the Ti-Ni-Cu compound TiNi14Cu in P4/mmm was studied in r2SCAN meta-GGA, where its atomic volume equals 10.8 Å³ per atom.

Within r2SCAN+U, the lead manganese chromium oxide PbMnCr2O8 in C2/m is found to have an electric field gradient V_zz at Pb of -16.7 ×10²¹ V/m², a η of the EFG at Pb of 0.51, an electric field gradient V_zz at Mn of -1.14 ×10²¹ V/m², a η of the EFG at Mn of 0.95, an absolute value of the nuclear quadrupole coupling constant of manganese of 9.08 MHz and a max. NQR freq. (Mn) of 2.42 MHz.

the Sc-Mg-Pd compound Sc3Mg2Pd4 in P-3m1 was studied in r2SCAN meta-GGA, where its average Bader charge of Sc equals 1.48 e, its average Bader charge of Mg equals 1.52 e and its average Bader charge of Pd equals -1.87 e.

the barium tin antimonide BaSn2Sb2 in I4/mmm was studied in r2SCAN+rVV10, where its real permittivity ε′ at 633 nm equals 5.9 and its imaginary part of the dielectric function at 633 nm equals 20.